DFT results

With r²SCAN-D4//ωB97X-D3(BJ), we obtain for the gas-phase dissociative electron attachment e⁻ + GaMe2(SiMe3) → GaMe2⁻ + SiMe3 (remark: not checked against measurements) a thermochemical threshold energy at 0 K of 1.86 eV.

Calculations on the reaction H2O* → OH* + H* on Si/Ti-terminated C54-TiSi2(131) (axes a < b < c) with harmonic transition-state theory on RPBE//rev-vdW-DF2 yield a log10 of the forward rate constant in s⁻¹ (200 °C) of 8.5, a log10 of the forward rate constant in s⁻¹ (300 °C) of 9.1, a log10 of the forward rate constant in s⁻¹ (400 °C) of 9.6, a log10 of the backward rate constant in s⁻¹ (300 °C, per site at unit coverages) of 3.1 and a log10 of the reaction probability per collision from the gas (300 °C) of -0.3.

Calculations on gaseous Sb(SiMe3)2 (name: bis(trimethylsilyl)antimony) with ωB97M-V without VV10//ωB97X-D3(BJ) (remark: not checked against measurements) yield a mean static electronic polarizability of 26.7 Å³.

With PBE0-D3(BJ)//ωB97X-D3(BJ), we obtain for the product complex of the gas-phase ligand exchange Ga(CH3)3 + TiCl4 → Ga(CH3)2Cl + Ti(CH3)Cl3 (singlet) (remark: not checked against measurements) an enthalpy at 298 K relative to the separated reactants of -49.6 kJ/mol.

Calculations on a surface N atom (bonded to 4 Al; 0.1 Å below the adsorbate-free surface's top heavy atom) beside the adsorbed product of the step MoO2Cl2 → MoO2Cl* + Cl* on clean AlN(10-10) slab (coverage = 1.08/nm2) with r²SCAN on r²SCAN+rVV10 geometries (remark: the product may have lower forms) yield a Bader charge of N (ground state) of -2.39 e and a Bader charge of N (with the core hole, counting its charge) of -1.75 e.

Calculations on magnesium-doped Hf₀.₅Zr₀.₅O₂ in the polar Pca2_1 phase, Mg on 3.12% of cation sites with compensating V_O on 1.56% of O sites ((111) film, -3% biaxial strain, one Zr₁₆Hf₁₅MgO₆₃ SQS) with r²SCAN+rVV10 yield an effective coordination number of O of 3.4 and a mean bond length of O of 2.113 Å.

Calculations on gaseous Ni(CO)3(py) (name: tricarbonyl(pyridine)nickel) with PBE0-D3(BJ)//ωB97X-D3(BJ) (remark: not checked against measurements) yield an adiabatic electron affinity of 0.44 eV and an anion vertical detachment energy of 0.51 eV.

With r²SCAN+rVV10, we obtain for the TaC/Al₀.₇₅Sc₀.₂₅N/TaC stack in short circuit ((0001)-oriented wurtzite film, C-terminated (111) electrodes) (t = 8 cation layers, cation-ordered alloy (minority species in zigzag chains), TaC (B1) strained to lattice-match the film, abrupt monodomain model, P directed toward this interface) (remark: not checked against measurements) an areal density of contacts from the film's Sc to the electrode's Ta of 8.4 per nm², a shortest length of contacts from the film's Sc to the electrode's Ta of 3.60 Å and a mean length of contacts from the film's Sc to the electrode's Ta of 3.61 Å.

With PBEsol, we obtain for an isolated Ru adatom on strained Mo(110) (in-plane εxx = εyy = −1.5%) (remark: not checked against measurements) a hopping diffusion barrier in the easiest direction of 0.765 eV.

Calculations on zinc on the lanthanum site (ZnLa) in hexagonal La₂O₃ (P-3m1) (total spin moment of 0 μB in the -1 charge state and 1 μB in the -2 charge state) with HSE06 (remark: one charge is never the lowest (negative U); one vibration describes it poorly; from an extrapolated curve; such barriers missed their lab check, and real ones can be far lower) yield a classical capture barrier from the configuration-coordinate curves (electron capture at charge -1) of 0.25 eV and a Marcus capture barrier (electron capture at charge -1) of 0.21 eV.

Calculations on the band of the Si-O stretch of OH bonded to Si (mixed with the motion of the slab's own bonds; bend of OH bonded to Si; the higher in wavenumber of 2 such; one mode per cell) at the reacting site after the step H2O(g) → OH* + H* (at the two atoms of one dimer (bare Si and bare Si)) on clean Si(001)-2×1 (2.4 nm² cell) with r²SCAN+rVV10 (remark: not checked against measurements; this method's intensities are noisy on Si and Ge, and weak ones by twofold or more; the product may have lower forms) yield an infrared intensity (per cell, field normal to the surface) of 0.6 km/mol.

Calculations on a surface Al atom (bonded to 6 Ni and 2 Al, and to N of the adsorbate; 0.4 Å above the adsorbate-free surface's top heavy atom; one of 2 alike) beside intact adsorbed Hf(NMe2)4 on clean NiAl(110) slab (coverage = 1.08/nm2) with PBEsol ΔSCF on r²SCAN+rVV10 geometries (remark: its lab check passed, but had no case like this) yield a core-level Al 2p3/2 binding-energy shift (relative to the substrate's own line) of 0.20 eV.

Calculations on the gas-phase reaction GeMe4 → GeMe3 + Me with a collision-limit estimate on ωB97M(2)//PBE0-D3(BJ) (remark: not checked against measurements) yield a log10 of an upper bound on the high-pressure rate constant in s⁻¹ (200 °C) of -18.9, a log10 of an upper bound on the high-pressure rate constant in s⁻¹ (300 °C) of -12.3 and a log10 of an upper bound on the high-pressure rate constant in s⁻¹ (400 °C) of -7.7.

With HSE06 on r²SCAN geometries, we obtain for an In atom (bonded to 6 O; 2.60 Å from the defect) at interstitial H (charge -1; as a hydroxyl; nearest metals Ga at 2.4 Å, In at 2.6 Å, Ga at 2.6 Å, In at 3.0 Å and Zn at 3.1 Å) in non-crystalline In–Ga–Zn oxide with [In]:[Ga]:[Zn] = 2:3:1 (remark: such values missed their lab check, which had only other elements; a learned potential made the glass; metals trap two of the electrons, and in HSE06 such forms are almost never as stable as charge +1; the sign means little, as η is near 1) a quadrupole coupling C_Q of ¹¹⁵In of -114 MHz.

Calculations on copper on the silicon site (CuSi) in low quartz (SiO₂) (lowest-energy configuration for each charge state) with HSE06 (remark: the supercell may bias an open shell's anisotropy; not checked against measurements) yield a lowest principal value of the elastic dipole (positive if it expands the crystal) (charge -2, Fermi level at the valence band top) of -0.3 eV, a middle principal value of the elastic dipole (positive if it expands the crystal) (charge -2, Fermi level at the valence band top) of 0.5 eV and a highest principal value of the elastic dipole (positive if it expands the crystal) (charge -2, Fermi level at the valence band top) of 7.4 eV.

Calculations on the reaction 58 TiAl(s) + Ti(CH3CH(CH3)O)4(g) → 29 TiAl2(s) + 14 TiH2(s) + 12 TiC(s) + 4 TiO(s) with rev-vdW-DF2 (remark: this method missed its lab check, putting depositions too far uphill) yield an electronic reaction energy of -39.35 eV, a reaction free energy with each gas at 1 bar (200 °C) of -37.63 eV, a reaction free energy with each gas at 1 bar (300 °C) of -36.77 eV and a reaction free energy with each gas at 1 bar (400 °C) of -35.95 eV.

Calculations on the aqueous cleavage of the Si-Si bond of Si(OSiH3)3-SiH3 (a cluster model of silicon under its native oxide) by HF (3 additional explicit H₂O, etchant at 1 mol L⁻¹, associative reaction path) with LC-ωPBE-D3(BJ)/SMD//B3LYP-D4 (remark: this method missed its lab check) yield a Gibbs energy barrier at 25 °C (largest rise from the reactants or any minimum reached first) of 115.4 kJ/mol and a log10 of the Eyring rate per bond in s⁻¹ (25 °C, 1 mol/L of etchant) of -7.4.

Calculations on an O atom (neighbours Zn at 1.84 Å (which has 4 O), Ga at 1.92 Å (5 O), Ga at 1.93 Å (5 O); 2.4 Å from the defect) at interstitial H (charge -1; as H on metal; nearest metals Ga at 1.6 Å, Ga at 2.5 Å, In at 2.7 Å, Ga at 2.9 Å and Ga at 3.4 Å) in amorphous In-Ga-Zn oxide (In:Ga:Zn = 1:4:1) with HSE06 on r²SCAN geometries (remark: such values missed their lab check; a learned potential made the glass; usually not the lowest form at this charge) yield a quadrupole coupling C_Q of ¹⁷O of 5.40 MHz and a field-gradient asymmetry η of 0.24.

Calculations on Li on Ru's site at the top of the slip by 1/3[1-100] on (0001) in Ru (P63/mmc) with RPBE on r²SCAN geometries (remark: not checked against measurements; the reference site may not be converged) yield a segregation energy (on the site nearest the fault plane, negative if bound) of -0.536 eV.

Calculations on an In atom (neighbours O at 2.03, 2.18, 2.18, 2.22 and 2.38 Å; nearest metal Zn at 2.97 Å; 2.14 Å from the defect) at an O vacancy (charge +1; the missing O was bonded to 1 In, 1 Ga and 1 Zn; nearest metals Ga at 2.1 Å, In at 2.1 Å, Zn at 2.5 Å, Zn at 3.2 Å and Ga at 3.4 Å) in non-crystalline In–Ga–Zn oxide with [In]:[Ga]:[Zn] = 1:3:6 with LAK on r²SCAN geometries (remark: not checked against measurements; a learned potential made the glass; the isotropic part lacks core polarization; this form is never the stable one in HSE06) yield an isotropic ¹¹⁵In hyperfine coupling of 437 MHz, a principal ¹¹⁵In hyperfine value (smallest in size) of 424 MHz, a principal ¹¹⁵In hyperfine value (middle in size) of 424 MHz and a principal ¹¹⁵In hyperfine value (largest in size) of 465 MHz.

With scalar-relativistic r²SCAN, we obtain for a neutral Xe atom interacting with a neutral Cs atom in vacuum (lowest state found, referenced to the free atoms) (remark: not checked against measurements) an interaction energy (2.4 Å apart) of 5.351 eV, an interaction energy (2.6 Å apart) of 2.969 eV, an interaction energy (2.8 Å apart) of 1.626 eV, an interaction energy (3 Å apart) of 0.878 eV, an interaction energy (3.25 Å apart) of 0.399 eV and an interaction energy (3.5 Å apart) of 0.180 eV.

With ωB97X-D3(BJ), we obtain for gaseous Ni(OH)(Me-amd)⁺ (quartet, cation of: (N,N'-dimethylacetamidinato)(hydroxo)nickel) (remark: a ground state's spin is unsure) a Ni-O distance of 1.707 Å, a Ni-N distance (center to ligand) of 2.022 Å, a N-Ni-N angle of 65 degrees, a smallest N-Ni-O angle of 143 degrees and a largest N-Ni-O angle of 147 degrees.

Calculations on P42/nmc-phase HfO₂ whose cation sites are 6.25% Mg and whose O sites are 3.12% vacant, the vacancies compensating the dopant (relaxed lattice parameters and positions (zero stress), one Hf₃₀Mg₂O₆₂ SQS, no configurational averaging) with r²SCAN+rVV10 (remark: this method missed its lab check; the tetragonal cell is distorted, and is tetragonal only on average) yield a mean static permittivity (at fixed strain) of 33.8, a lowest principal static permittivity (at fixed strain) of 19.3, a middle principal static permittivity (at fixed strain) of 30.8 and a highest principal static permittivity (at fixed strain) of 51.3.

With r2SCAN, we obtain for an O atom (bonded to 3 In at 1.99 to 2.19 Å) in amorphous In-Ga-Zn oxide (In:Ga:Zn = 3:1:2) (defect-free, quenched sample 4) (remark: such values missed their lab check; a learned potential made the glass) a quadrupole coupling C_Q of ¹⁷O of -5.13 MHz and a field-gradient asymmetry η of 0.88.

Calculations on polar orthorhombic (Pca21) Hf0.5Zr0.5O2 with Ca on 3.12% of the cation sites and compensating vacancies on 1.56% of the O sites (clamped to the polar phase's (111) plane at +2% biaxial strain, in its own lowest orientation, one quasi-random Zr16Hf15CaO63 cell) with PBEsol (remark: not checked against measurements) yield an energy relative to the polar Pca21 film of 0.0 meV per formula unit.

With r2SCAN, we obtain for an In atom (neighbours O at 2.14, 2.16, 2.24, 2.27, 2.32 and 2.35 Å; nearest metal Zn at 3.15 Å; 3.85 Å from the defect) at an O vacancy (charge +1; the missing O was bonded to 1 In and 3 Ga; nearest metals Ga at 2.0 Å, Ga at 2.3 Å, Ga at 2.4 Å, In at 2.5 Å and Ga at 3.7 Å) in amorphous InGaZnO₄ (remark: a learned potential made the glass; it may ionize in a larger cell; this form is never the stable one in HSE06) a net s spin on the atom (in its PAW sphere) of 0.003 electrons, a net p spin on the atom (in its PAW sphere) of 0.000 electrons and a net d spin on the atom (in its PAW sphere) of 0.000 electrons.

Calculations on a Hf atom (in C3H9HfO3; bonded to 3 O, and to 4 N of the surface) of the adsorbed product of the step N-H* + Hf(OMe)4 → N-Hf(OMe)3* + MeOH on β-Si₃N₄(0001) surface with 6.0 NH₂ and 6.0 NH groups per nm² (coverage = 0.67/nm2) with r²SCAN on r²SCAN+rVV10 geometries (remark: the product may have lower forms) yield a Bader charge of Hf (ground state) of 2.57 e, a Bader charge of Hf (with the core hole, counting its charge) of 2.65 e and an adsorbate's gain of Bader electrons with the core hole (which overstates the charge transfer) of 0.46.

Calculations on an unsupported 0.68-nm-thick nanosheet with (110) faces, made of MoSi₂ (I4/mmm) (3-atomic-layer slab, ordered F adsorption on the top side at a coverage of 5.6 × 10¹⁴ atoms/cm², conduction along [1-1-1] at 300 K) with r2SCAN (remark: not checked against measurements) yield a ballistic conductance per width of 4.19 G₀/nm, a ballistic conductance per cross-sectional area of 0.478 ×10¹⁵ S/m², a ratio to the bulk's ballistic conductance per area of 3.53, a ratio to the bulk's conductivity (at the same constant relaxation time) of 2.15 and a ratio to the clean film's ballistic conductance (along the same crystal direction) of 0.843.

With ωB97M-V/C-PCM//B3LYP-D4, we obtain for the aqueous cleavage of the Ge-H bond of GeH(SiH3)F-H (a cluster model of SiGe) by F⁻ (3 further explicit waters, etchant at 1 mol/L, associative path) (remark: this method missed its lab check; the change with temperature is unreliable; ωB97M-V's barriers for Ge and SiGe are far above those from measured etch rates) a log10 of the Eyring rate per bond in s⁻¹ (80 °C, 1 mol/L of etchant) of -9.5.

Calculations on an O atom (neighbours Ga at 1.86 Å (which has 5 O), Ga at 1.91 Å (5 O), In at 2.15 Å (5 O)) in non-crystalline In–Ga–Zn oxide with [In]:[Ga]:[Zn] = 2:1:2 (quenched structure 1, no defects) with HSE06 ΔSCF on r²SCAN geometries (remark: not checked against measurements; a learned potential made the glass) yield a core-level O 1s binding-energy shift (relative to its element's mean in the defect-free film) of -0.32 eV.

Calculations on the fragmentation of an isolated MoCl₅(NH₂) molecule into MoCl₅⁻ and NH₂ upon electron attachment with r²SCAN-D4//ωB97X-D3(BJ) (remark: not checked against measurements) yield a thermochemical threshold energy at 0 K of -2.33 eV.

With PBEsol + dilute-defect thermodynamics with r²SCAN vibrations, we obtain for Ni vacancy in Ni2Si (Pnma) (site of multiplicity 4 and symmetry .m., lowest such form found) (remark: the same calculation in r2SCAN missed its lab check on diffusion in compounds) a log10 of the equilibrium concentration per lattice site at 400 °C (stoichiometric crystal) of -7.0, a log10 of the equilibrium concentration per lattice site at 400 °C (0.2 at.% excess Ni) of -8.6 and a log10 of the equilibrium concentration per lattice site at 400 °C (0.2 at.% excess Si) of -2.6.